DFT results

We ran r2SCAN meta-GGA on Zr10AlSnSb4 (I422) and found that its reflectivity (450 nm) is 41 %, its reflectivity (550 nm) is 44 %, its reflectivity (633 nm) is 49 % and its reflectivity (650 nm) is 49 %. When Nb4Rh5Zn (P4/mmm) is calculated with r2SCAN meta-GGA, the atomic volume is 15 Å3/atom.